First-principles data

crystal & theory & remark & formation enthalpy [eV/atom] \\
\hline
thortveitite-type In₂Ge₂O₇ & DFT-r2SCAN & doubtful: it includes the strain energy of another functional's geometry & -1.84 \\